DFT results

r²SCAN+SOC gives Re4CrSi3 (I4/mcm) a DOS within ~0.4 eV of E_F of 0.742 states/eV per atom.

r2SCAN predicts that substitutional iron on the silicon site (Fe_Si) (next to 8 Mo and 2 Si) in Mo5Si3 (C2/c) (1-in-12 replacement) has a DOS within ~0.4 eV of E_F of 0.639 states/eV per atom.

WC predicts that the neutral tin vacancy (V_Sn) (next to 1 Ge and 3 Sn) in Sn5SiGe6 (P1) (calculated in a cell of 24 atoms) has a DOS within ~0.4 eV of E_F of 0.268 states/eV per atom.

HSE06 predicts that Sn3InGe11C3 (P1) (close pair) has a DOS within ~0.4 eV of E_F of 0.185 states/eV per atom.

LAK predicts that BaPtBiO6 (P312) has a DOS within ~0.4 eV of E_F of 0.624 states/eV per atom.

HSE06 gives substitutional carbon on the nitrogen site (C_N) (next to 1 Cr, 1 Ti and 4 W) in TiWCr2N2 (P4mm) (1-in-8 replacement) a DOS within ~0.4 eV of E_F of 0.292 states/eV per atom.

r2SCAN gives Cu substituting for Au (8-fold site) in Y3MnAu5 (R-3) (1 in 20) a DOS within ~0.4 eV of E_F of 0.558 states/eV per atom, a degree of spin polarisation around E_F of -4.31 %, a total magnetic moment per cell of 16.57 μB and a maximum local spin moment of 4.304 μB.

r2SCAN gives Mo substituting for Al (next to 6 Al and 6 Co) in Co2Al5 (P63/mmc) (1 in 20) a DOS within ~0.4 eV of E_F of 0.342 states/eV per atom.

PBEsol gives the neutral aluminum vacancy (V_Al) (5-fold site) in La3Au8Al3 (P-1) (calculated in a cell of 28 atoms) a DOS within ~0.4 eV of E_F of 0.535 states/eV per atom.

PBEsol predicts that a neutral In vacancy in VNi6In (P4/mmm) (32-atom cell) has a DOS within ~0.4 eV of E_F of 0.962 states/eV per atom.

BEEF-vdW predicts that TaRuRhGa (I-4m2) has a DOS within ~0.4 eV of E_F of 0.344 states/eV per atom.

PBEsol gives CuMnZrS4 (Imma) a DOS within ~0.4 eV of E_F of 0.471 states/eV per atom, a degree of spin polarisation around E_F of -1.92 % and a maximum local spin moment of 3.063 μB.

BEEF-vdW predicts that substitutional manganese on the iron site (Mn_Fe) in FeGa5 (I4/mcm) (1-in-8 replacement) has a DOS within ~0.4 eV of E_F of 0.546 states/eV per atom, a degree of spin polarisation around E_F of -33.17 %, a total magnetic moment per cell of 10.02 μB and a maximum local spin moment of 2.003 μB.

EV93 predicts that substitutional tin on the antimony site (Sn_Sb) in CuSbF6 (Fm-3m) (1-in-4 replacement) has a DOS within ~0.4 eV of E_F of 0.274 states/eV per atom, a degree of spin polarisation around E_F of -59.48 %, a total magnetic moment per cell of 1.028 μB and a maximum local spin moment of 0.319 μB.

GAM predicts that Hf3TiN4 (C2/m) has a DOS within ~0.4 eV of E_F of 0.374 states/eV per atom.

PBEsol gives substitutional tungsten on the chromium site (W_Cr) in VCr2AlB4 (Pmmm) (1-in-8 replacement) a DOS within ~0.4 eV of E_F of 0.378 states/eV per atom.

r²SCAN+SOC gives substitutional indium on the palladium site (In_Pd) (site 1 of 3) in Ca2Pd4ZnGe3 (P-4m2) (1-in-16 replacement) a DOS within ~0.4 eV of E_F of 0.452 states/eV per atom.

BEEF-vdW predicts that Y4TeS3 (Cmmm) has a DOS within ~0.4 eV of E_F of 0.400 states/eV per atom.

vdW-DF3-opt1 gives substitutional lead on the niobium site (Pb_Nb) (site 2 of 2) in α-Nb2C (Pnma) (1-in-16 replacement) a DOS within ~0.4 eV of E_F of 0.487 states/eV per atom.

PBEsol gives neutral oxygen in an interstitial position (O_i) in SrZn3Ga (I4mm) (calculated in a cell of 25 atoms) a DOS within ~0.4 eV of E_F of 0.348 states/eV per atom.

WC gives Si substituting for Al (site 2 of 3) in MnAl6 (Cmcm) (8.33% Si) a DOS within ~0.4 eV of E_F of 0.349 states/eV per atom.

r2SCAN gives substitutional indium on the strontium site (In_Sr) (6-fold site) in Sr4MoO6 (R-3c) (1-in-16 replacement) a DOS within ~0.4 eV of E_F of 0.256 states/eV per atom, a degree of spin polarisation around E_F of 99.95 %, a total magnetic moment per cell of 9 μB and a maximum local spin moment of 1.542 μB.

HSE06 predicts that the neutral zirconium vacancy (V_Zr) (17-fold site) in Zr5Ge3O (P6_3/mcm) (calculated in a cell of 36 atoms) has a DOS within ~0.4 eV of E_F of 0.327 states/eV per atom.

HSE06 predicts that Ta substituting for Sc in ScAu2Zn (Fm-3m) (1 in 8) has a DOS within ~0.4 eV of E_F of 0.380 states/eV per atom.